rev-vdW-DF2 predicts that the band of the bend of CH bonded to two C (mixed with the motion of the slab's own bonds; the 7th highest in wavenumber of 7 such; one mode per cell) at the reacting site after the step O-H* + SiPh(OMe)3 → O-SiPh(OMe)2* + MeOH on α-cristobalite SiO2(101) with 4.9 single silanols per nm² (1.6 nm² cell) (remark: such values missed their lab check in r2SCAN+rVV10; the product may have lower forms; less sure, as it couples to atoms that were held) has a harmonic wavenumber of 694 cm-1.
r2SCAN+rVV10 predicts that a loss peak (mostly the bend of NH bonded to two Si) in the infrared difference spectrum (after less before, reacting groups only, field normal to the surface, 20 cm-1 line width) of the step N-H* + MoCl5 → N-MoCl4* + HCl on NH2/NH-terminated β-Si3N4(0001) (6.0 NH2 nm⁻², 6.0 NH nm⁻²) (lateral cell size 1.5 nm²) (remark: such values missed their lab check in r2SCAN+rVV10; the product may have lower forms) has a harmonic wavenumber of 1226 cm-1.
HSE06 at r2SCAN's lattice predicts that the N_O–V_O pair in corundum (aluminum oxide) (charge +1, C1 symmetry, local vibrational mode: the only one) (remark: its lab check passed, but had no case like this) has a harmonic wavenumber of 933 cm-1.
rev-vdW-DF2 gives the band of the bend of OH bonded to two Hf (mixed with the Hf-O stretch of OH bonded to two Hf; the 4th highest in wavenumber of 5 such; one mode per cell) at the reacting site after the step (O)2HfCl2* + H2O → (O)2HfCl(OH)* + HCl (earlier: HfCl4 binds at O-H and loses Cl as HCl, then the grafted group loses Cl as HCl to another O-H) on hydroxylated (-111) surface of monoclinic HfO2 with 2.3 terminal OH/nm² and 2.3 bridging OH/nm² (lateral cell size 1.3 nm²) (remark: such values missed their lab check in r2SCAN+rVV10; the product may have lower forms; less sure, as it couples to atoms that were held) a harmonic wavenumber of 612 cm-1.
PBEsol predicts that the band of the wag of NH2 bonded to Al (mixed with the torsion of NH2 bonded to Al; motion of the slab's own bonds; the 3rd highest in wavenumber of 3 such; 6 modes per cell) on AlN(0001) with a full mixed monolayer on the first-layer Al atoms (75% NH2, 25% NH3) (lateral cell size 1.0 nm²) (remark: the slab has an unscreened polarization field) has a harmonic wavenumber (intensity-weighted mean) of 576 cm-1.
HSE06 at r2SCAN's lattice predicts that the Al_Ga–H_i pair in IGZO (InGaZnO4) in P2/m, monoclinic (Ga and Zn ordered in rows, charge +1, C1 but nearly Cs symmetry, local vibrational mode: the 2nd highest of 4, a bend or wag of H across its bond to O) has a harmonic wavenumber of 863 cm-1.
PBEsol at r2SCAN's lattice predicts that the C_i–F_i pair in c-silicon (charge -1, Cs symmetry, local vibrational mode: the highest of 3 found about its light atoms) (remark: further local modes may be missing) has a harmonic wavenumber (64-site cell, one k-point) of 959 cm-1.
r2SCAN+rVV10 gives the band of the Ge-O stretch of O bonded to Ge and Hf (mixed with the Hf-O stretch of O bonded to Ge and Hf; the higher in wavenumber of 2 such; one mode per cell) at the reacting site after the step O-H* + Hf(NMe2)4 → O-Hf(NMe2)3* + HNMe2 on fully passivated Ge(100)-2×1 with one OH on each dimer atom along one side of the row and one H on each along the other (lateral cell size 1.3 nm²) (remark: the product may have lower forms) a harmonic wavenumber of 869 cm-1 and a harmonic wavenumber with D in place of H of 880 cm-1.
r2SCAN gives the Mg_Si–C_i pair in 4H-silicon carbide (4H polytype, charge 0, C1 symmetry, local vibrational mode: the 2nd highest of 2, an asymmetric Si-C-Si stretch, in a phonon gap) (remark: its lab check passed, but had no case like this; the structure may be metastable in r2SCAN) a harmonic wavenumber of 701 cm-1 and a harmonic wavenumber (¹³C in place of ¹²C at the defect's C) of 687 cm-1.
r2SCAN+rVV10 gives a gain peak (mostly the antisymmetric C-H stretch of CH3 bonded to Si) in the infrared difference spectrum (after less before, reacting groups only, field normal to the surface, 20 cm-1 line width) of the step C-H* + SiMe3(NMe2) → C-SiMe3* + HNMe2 on diamond(111) with each topmost C atom bonded to one H atom (lateral cell size 0.9 nm²) (remark: the product may have lower forms) a harmonic wavenumber of 3079 cm-1.
ωB97X-D3(BJ) predicts that gaseous GeH2F⁻ (singlet, anion of: fluorogermyl radical) has a harmonic wavenumber (mode 1 of 6 in ascending order) of 513 cm-1, a harmonic wavenumber (mode 2 of 6 in ascending order) of 675 cm-1, a harmonic wavenumber (mode 3 of 6 in ascending order) of 724 cm-1, a harmonic wavenumber (mode 4 of 6 in ascending order) of 902 cm-1, a harmonic wavenumber (mode 5 of 6 in ascending order) of 1752 cm-1 and a harmonic wavenumber (mode 6 of 6 in ascending order) of 1757 cm-1.
RPBE at r2SCAN's lattice predicts that P on Si's site next to interstitial H in Si2N2O in Cmc21 (charge 0, C1 symmetry, local vibrational mode: the 2nd highest of 4, a bend or wag of H across its bond to P) has a harmonic wavenumber of 1370 cm-1.
HSE06 at r2SCAN's lattice gives the Ga_Hf–H_i pair in ordered Hf0.5Zr0.5O2 in Pc, monoclinic (polar orthorhombic phase, Hf and Zr in alternate (001) planes, charge -2, C1 symmetry, local vibrational mode: the 3rd highest of 3) (remark: the structure may be metastable in r2SCAN) a harmonic wavenumber of 1123 cm-1.
ωB97X-D3(BJ) gives gaseous ReI2 (name: rhenium diiodide) a harmonic wavenumber (mode 1 of 4 in ascending order) of 28 cm-1, a harmonic wavenumber (mode 2 of 4 in ascending order) of 28 cm-1, a harmonic wavenumber (mode 3 of 4 in ascending order) of 177 cm-1 and a harmonic wavenumber (mode 4 of 4 in ascending order) of 250 cm-1.
PBEsol gives the band of the S-H stretch of SH2 bonded to Zn (the 2nd highest in wavenumber of 6 such; 3 modes per cell) on one-third dissociated H2S monolayer on zinc-blende ZnS(110) (one molecule per surface Zn, fragments SH and H) (lateral cell size 1.2 nm²) a harmonic wavenumber (intensity-weighted mean) of 2251 cm-1.
ωB97X-D3(BJ) predicts that gaseous Y(SH)⁻ (doublet, anion of: (sulfanyl)yttrium) has a harmonic wavenumber (mode 1 of 3 in ascending order) of 250 cm-1, a harmonic wavenumber (mode 2 of 3 in ascending order) of 395 cm-1 and a harmonic wavenumber (mode 3 of 3 in ascending order) of 2612 cm-1.
rev-vdW-DF2 gives the band of the bend of OH bonded to two Zr (the lower in wavenumber of 2 such; 2 modes per cell) at the reacting site after the step O-H* + HfCl4 → O-HfCl3* + HCl on OH-terminated monoclinic ZrO2(-111) (4.5 bridging OH nm⁻²) (lateral cell size 1.3 nm²) (remark: such values missed their lab check in r2SCAN+rVV10; the product may have lower forms) a harmonic wavenumber (intensity-weighted mean) of 707 cm-1.